DFT results

optB88-vdW//r²SCAN+rVV10 predicts that the reaction OH* + triazole → C2H2N3* + H2O (triazole = 1,2,4-triazole) on SiOCH, modeled as methylated amorphous SiO2 with 2.8 Si-CH3 and 1.4 OH per nm² (1.45 nm² of surface per supercell) (remark: not checked against measurements; one patch of a glass that a learned potential made; the slab may have a lower form) has a ΔE_rxn (separated reactants → adsorbed products) of 0.15 eV, an overall reaction energy, separated reactants to separated products of 0.35 eV and a reaction energy for desorption of the gaseous product of 0.20 eV.
optB88-vdW//rev-vdW-DF2 gives WOF4(a) + H(a) → WOF3(a) + HF(a) on tetragonal WSi2(112) (Si-terminated) (remark: this method puts whole depositions too far uphill) a ΔE_rxn (species adsorbed separately) of -0.18 eV.
r²SCAN+rVV10 gives the reaction O-H* + SiH3(nBu) → O-SiH2(nBu)* + H2 (SiH3(nBu) = butylsilane) on amorphous Al2O3 with 7.2 OH/nm² (1.11 nm² of surface per supercell) (remark: not checked against measurements; one patch of a glass that a learned potential made; the slab has a lower form) a ΔE_rxn (separated reactants → adsorbed products) of -1.18 eV, an overall reaction energy, separated reactants to separated products of -1.04 eV and a reaction energy for desorption of the gaseous product of 0.13 eV.
rev-vdW-DF2 gives the reaction CO2* → CO* + O* on Rh(111) precovered with 6.0 CO per nm² (1.01 nm² cell) (remark: not checked against measurements) a ΔE_rxn (species adsorbed separately) of -0.29 eV.
r²SCAN+rVV10 predicts that the etch step (*Si)2SiF2 + HCl(g) → (*Si)SiClF2 + *SiH (HCl breaking the Si-Si back bond; once the site has reacted with 1 F2) on F/Si(111) at a coverage of one F on every top-layer Si atom (simulation box with 1.15 nm² in-plane area) (remark: not checked against measurements; an adsorbed atom starts beneath the surface; other bonds change too) has a product energy relative to the separated reactants of -0.69 eV.
rev-vdW-DF2//r²SCAN+rVV10 predicts that the reaction [C3H8N]* + Hf(NMe2)4 → NMe2* + [C3H8N]Hf(NMe2)3* (Hf(NMe2)4 = tetrakis(dimethylamido)hafnium) at a full inhibitor layer of trimethylamine (bound by NMe3 → C3H8N* + ½ H2; 3.2 per nm²) on clean Ru(0001) (1.57 nm² of surface per supercell) (remark: not checked against measurements) has a ΔE_rxn (separated reactants → adsorbed products) of 0.87 eV.
r²SCAN+rVV10//rev-vdW-DF2 predicts that the dissociation step Mo(NH3)F2(ad) → MoF2(ad) + NH3(ad) on β-Mo2N(001) with mixed Mo/N termination (remark: this method puts whole depositions too far uphill; the program warned about an electronic state) has a ΔE_rxn (species adsorbed separately) of 0.05 eV.
r²SCAN+rVV10//rev-vdW-DF2 predicts that the dissociation of SiCl2OC(CH3)(CHC(CH3)(O))* into acac* and SiCl2* on Ru/Si-terminated RuSi(110) (CsCl structure) (acac: acetylacetonate) (remark: not checked against measurements) has a ΔE_rxn (species adsorbed separately) of 0.77 eV.
r²SCAN+rVV10 gives the reaction HfCp(NMe2)3 → Hf(C5H5)(NMe2)2* + NMe2* (HfCp(NMe2)3 = (cyclopentadienyl)tris(dimethylamido)hafnium) at a full inhibitor layer of 2,2,6,6-tetramethyl-3,5-heptanedione (enol) (bound by Hthd → C11H19O2* + ½ H2; 1.3 per nm²) on bare Cu(111) (1.48 nm² cell) (remark: not checked against measurements; the inhibitors move aside, over an unknown barrier) a ΔE_rxn (separated reactants → adsorbed products) of 0.84 eV.
r²SCAN+rVV10 gives the reaction N-H* + SiH3(NiPr2) → N-SiH2(NiPr2)* + H2 (SiH3(NiPr2) = (diisopropylamino)silane) on amorphous Si3N4, surface groups: 4.3 NH2/nm² + 4.3 NH/nm² (1.16 nm² of surface per supercell) (remark: not checked against measurements; its edge-sharing tetrahedra may be unusually reactive; one patch of a glass that a learned potential made; the slab has a lower form) a ΔE_rxn (separated reactants → adsorbed products) of -0.86 eV, an overall reaction energy, separated reactants to separated products of -0.84 eV, a reaction energy from the separated reactants to the separated products, with the surface annealed of -1.09 eV and a reaction energy for desorption of the gaseous product of 0.02 eV.
rev-vdW-DF2 predicts that the reaction cyclo[CH(SiCl2)CHCHCHCH]* → (Cp)* + SiCl2* on Si-terminated tetragonal MoSi2(112) (remark: not checked against measurements; the surface itself rearranges) has a ΔE_rxn (species adsorbed separately) of 0.63 eV.
optB88-vdW//rev-vdW-DF2 gives the reaction SiCl2I* → SiClI* + Cl* on Si-terminated PtSi(011) (axes b < a < c) (remark: not checked against measurements) a ΔE_rxn (species adsorbed separately) of -0.37 eV.
rev-vdW-DF2 predicts that CH3N* → CH3* + N* on Al/Sc-terminated Al3Sc(111) (remark: not checked against measurements) has a ΔE_rxn (species adsorbed separately) of 0.23 eV.
RPBE//rev-vdW-DF2 predicts that the reaction SiI2OC(CH3)(CHC(CH3)(O))* → acac* + SiI2* on Co/Si-terminated CoSi(100) (acac: acetylacetonate) (remark: not checked against measurements; an adsorbate has partly split) has a ΔE_rxn (species adsorbed separately) of -0.15 eV.
rev-vdW-DF2//r²SCAN+rVV10 gives the reaction Ru(tmm)(CO)3 → C7H5O3Ru* + H* (by C-H scission; Ru(tmm)(CO)3 = tricarbonyl(trimethylenemethane)ruthenium) at a full inhibitor layer of acetylacetone (enol) (bound by Hacac → C5H7O2* + ½ H2; 2.7 per nm²), less one molecule per cell, on bare Co(0001) (1.47 nm² cell) (remark: not checked against measurements; no path to this product was searched; the inhibitors move aside, over an unknown barrier) a ΔE_rxn (separated reactants → adsorbed products) of -2.09 eV.
RPBE//rev-vdW-DF2 predicts that AlH(CH3)Br(a) → Al(CH3)Br(a) + H(a) on the Al-terminated (110) face of Al3Ti (remark: this method puts whole depositions too far uphill) has a ΔE_rxn (species adsorbed separately) of 0.05 eV.
optB88-vdW//rev-vdW-DF2 predicts that SiH2(a) → SiH(a) + H(a) on the Ir(111) facet (remark: not checked against measurements) has a ΔE_rxn (species adsorbed separately) of -0.84 eV.
optB88-vdW//r²SCAN+rVV10 predicts that the reaction O-H* + HfCp2Cl2 → O-Hf(C5H5)Cl2* + CpH (HfCp2Cl2 = dichlorobis(cyclopentadienyl)hafnium) on native oxide of tungsten, modeled as amorphous WO3 with 4.1 OH per nm² (1.46 nm² of surface per supercell) (remark: not checked against measurements; one patch of a glass that a learned potential made) has a ΔE_rxn (separated reactants → adsorbed products) of -0.99 eV, an overall reaction energy, separated reactants to separated products of -0.47 eV and a reaction energy for desorption of the gaseous product of 0.52 eV.
rev-vdW-DF2//r²SCAN+rVV10 gives the reaction [C4H10O3P]H* + Mo(NtBu)2(NMe2)2 → [C4H10O3P]Mo(NtBu)2(NMe2)* + HNMe2 (Mo(NtBu)2(NMe2)2 = bis(tert-butylimido)bis(dimethylamido)molybdenum) at a full inhibitor layer of butylphosphonic acid (bound by BuPO3H2 → PC4H10O3* + ½ H2; 5.4 per nm²), less one molecule per cell, on clean W(110) (1.48 nm² of surface per supercell) (remark: not checked against measurements; a product has no bond to the surface, and might desorb; other bonds change too; the reference layer relaxed to a lower form) an overall reaction energy, separated reactants to separated products of 0.54 eV.
RPBE//rev-vdW-DF2 predicts that the reaction PO* → O* + P* on Si-terminated NbSi2(10-12) (remark: not checked against measurements; the surface itself rearranges) has a ΔE_rxn (species adsorbed separately) of -1.55 eV.
RPBE//r²SCAN+rVV10 gives the reaction Ga (adatom) + In (top layer) → Ga (top layer) + In (adatom) (an adatom's exchange into the top layer) on InN(11-20) clean surface (slab model with a 1.40 nm² lateral cell) (remark: not checked against measurements) an energy of reaction of -1.10 eV and a reaction energy to the product at the most stable site found of -1.14 eV.
optB88-vdW//rev-vdW-DF2 gives the reaction Zr(N(CH3)2)3* → Zr(N(CH3)2)2* + N(CH3)2* on Si-terminated ZrSi2(021) (axes c < a < b) (remark: this method puts whole depositions too far uphill) a ΔE_rxn (species adsorbed separately) of -0.67 eV.
optB88-vdW//rev-vdW-DF2 gives *Ta(CO)3 → *Ta(CO)2 + *CO on the Al-terminated (110) facet of Al3Ta (remark: this method puts whole depositions too far uphill) a ΔE_rxn (species adsorbed separately) of 0.90 eV.
rev-vdW-DF2 predicts that the reaction Ir(CH3NC(CH3)NCH2)* → Ir* + CH3NC(CH3)NCH2* on Al/Ir-terminated IrAl(110) (remark: this method puts whole depositions too far uphill) has a ΔE_rxn (species adsorbed separately) of 0.05 eV.